Compound	System	Theory	Remark	E(σ_max) for electron-impact ionization [eV]
gaseous SiHMe3	name: trimethylsilane	binary-encounter-Bethe (BEB) theory on G0W0 levels//ωB97X-D3(BJ)	not checked against measurements	68